Calculated properties

Pd4Co4Si3Ge (I4mm)
functional: optB88-vdW
remark: doubtful: it includes the strain energy of another functional's geometry
ΔHf: -0.41 eV atom⁻¹

ZrNbCAs (P-3m1), P-3m1 order with 15% unlike pairs
functional: r²SCAN
density: 7.336 g cm⁻³
mean NN distance: 2.399 angstrom
lattice parameter a: 3.407 angstrom
cell length c: 24.41 angstrom

MoFe₂Pt₃ (P4/mmm)
functional: EAM (force field)
elastic stiffness c44: 73.16 GPa
νH: 0.387
longitudinal wave velocity of the polycrystalline aggregate: 4.107 km/s
polycrystalline transverse sound velocity: 1.766 km/s
θD^el: 247.8 K

InAl₄N₂P₃ (R3m), (0001) plane strained biaxially by +1%
functional: optPBE-vdW
ΔE vs. the undeformed cell: 2.063 meV per atom
mean biaxial stress (tension positive): 1.908 GPa

Ag₈Si (I4/mmm)
functional: MACE-MPA-0 (machine-learned potential)
atomic volume: 17.6 Å3/atom

Mn₂Ir (Fd3̄m)
functional: r²SCAN
remark: doubtful
atomic volume: 11.9 Å3/atom

Cu₂AlBSe₄ (I4̄)
functional: r²SCAN
electron effective mass m*: 0.16 m_0

MoPt₂Se₄STe (Cm)
functional: r²SCAN
Mo-site bond length averaged over the 8 nearest neighbours: 2.735 angstrom

Co₅Cu₇ (Cmmm)
functional: GGA-PBEsol
minimum optical phonon frequency ω_min at the Γ point (imaginary modes negative): 96.58 cm⁻¹

Kr (Fm3̄m), under an applied pressure of 3 GPa
functional: CHGNet 0.3.0+D3(BJ) (machine-learned potential)
atomic volume: 29.7 Å3/atom

GeS2 (P63/mmc)
functional: HSE06+D3(BJ)
theoretical E_gap: 0.00 eV
measured: GeS2 (amorphous): optical gap = 3.15 eV

isoferroplatinum (FePt₃), (001) plane strained biaxially by +1.6%
functional: GGA-PBEsol
remark: not the ground state
net spin moment: 1.07 μ_B/atom
measured: unstrained FePt3 (disordered, Fm-3m): saturation moment per atom = 1 μB (disordered by plastic deformation, 24.9 at.% Fe)

Sn₃Se₅Te (R3)
functional: N12
electron effective mass m*: 0.29 m_0

LaFeGa₅ (P4/mmm)
functional: r²SCAN
remark: not the ground state; doubtful
density: 6.932 g cm⁻³
mean NN distance: 2.649 angstrom
lattice parameter a: 4.307 angstrom
cell length c: 7.017 angstrom
Fe-site bond length averaged over the 8 nearest neighbours: 2.490 angstrom

Sb₂Te₃ (Fmm2)
functional: TASK
theoretical minimum direct band gap: 0.536 eV

Zn₃Hg₂S₄Se (I4̄m2)
functional: HSE
theoretical E_gap: 1.28 eV